Calculated properties

| Crystal | Case | Functional | Remark | Result |
|---|---|---|---|---|
| m-HfO<sub>2</sub>(001), aminated, with bridging NH<sub>2</sub> and bridging OH densities of 3.8 and 3.8 per nm² respectively | band of the O-H stretch of hydrogen-bonded OH bonded to two Hf (the lower in wavenumber of 2 such; one mode per cell) at the reacting site after the step N-H* + HfCl4 → N-HfCl3* + HCl, cell covering 1.1 square nanometres | r2SCAN+rVV10 | the product may have lower forms | average length of the stretching bonds 1.011 Å; bond-parallel Cartesian force constant k<sub>∥</sub> between the two bonded atoms 27.8 eV/Å²; H···O H-bond distance 1.58 Å |
| amorphous SiO2 with 4.1 OH per nm² | band of the O-H stretch of hydrogen-bonded OH bonded to Si (the higher in wavenumber of 2 such; one mode per cell) at the reacting site after the step O-H* + O-Hf(OH)3* → (O)2Hf(OH)2* + H2O (earlier: HfCl4 binds at O-H and loses Cl as HCl, then H2O replaces the grafted group's Cl with OH, releasing HCl (three times)), 1.5 nm² cell | rev-vdW-DF2 | one small patch, and a learned potential made the glass; the product may have lower forms | average length of the stretching bonds 0.992 Å |